LiSr2Fe2N3 (C2/c), (110) surface, ending in half a plane of N over LiSrFe, from the bulk band edges
functional: HSE06
electron affinity: 1.42 eV

Ag₃FeF₈(010) (P1, no. 1), top layer F, then F and Fe, from the bulk band edges
functional: HSE06
electron affinity: 7.01 eV

NaReO₄(001) (I4₁/a, no. 88), top layer 2 O, then NaRe, from the bulk band edges
functional: HSE06
electron affinity: 4.06 eV

GaAlAsP(11-20) (R3m, no. 160), top layer GaAlAsP, then GaAlAsP, from the bulk band edges
functional: r2SCAN
electron affinity: 3.82 eV

löllingite (FeAs₂), (110) slab, top layer As, then As and 2 Fe, from the bulk band edges
functional: r2SCAN
electron affinity: 4.66 eV

SrTi(PO₄)₂(100) (C2/m, no. 12), top layer O, then O, from the bulk band edges
functional: HSE06
electron affinity: 6.22 eV

GdNbO₄(112) (I4₁/a, no. 88), top layer O, then 2 O, from the bulk band edges
functional: HSE06
electron affinity: 2.84 eV

Ag2Ga2TeSe3 (C2), (110) surface, ending in Te over Ga, from the bulk band edges
functional: HSE06
electron affinity: 4.35 eV

1:2 ordered perovskite Ba₃ZnTa₂O₉(10-10), top layer half a plane of BaZnO, then 2 O, from the bulk band edges
functional: r2SCAN
electron affinity: 1.30 eV

MnTi₄(PO₄)₆(0001) (R-3, no. 148), top layer Ti, then 3 O, from the bulk band edges
functional: HSE06
electron affinity: 4.59 eV

SrZrGe2O7 (C2), (100) surface, ending in GeO over O, from the bulk band edges
functional: r2SCAN
electron affinity: 3.39 eV

ordered Hg₀.₅Cd₀.₅S(010) (Pmn2₁, no. 31), top layer half a plane of HgS, then HgS, from the bulk band edges
functional: r2SCAN+rVV10
electron affinity: 5.34 eV

C₃H₉Cl₃MnN₂O₂(100) (Pca2₁, no. 29), top layer H, then H, from the bulk band edges
functional: r2SCAN+U+rVV10
electron affinity: 1.59 eV

MgNiO₂(001) (I4₁/amd, no. 141), top layer MgNiO₂, then MgNiO₂, from the bulk band edges
functional: r2SCAN+U
electron affinity: 1.31 eV

SrNdCuS₃(101) (Pnma, no. 62), top layer Cu, then S and S, from the bulk band edges
functional: HSE06
remark: 4f levels left out
electron affinity: 4.24 eV

K₄B₁₀O₁₅(OH)₄(100) (C2/c, no. 15), top layer H, then half a plane of O, B, K, half a plane of O, O and O, from the bulk band edges
functional: HSE06
electron affinity: -0.53 eV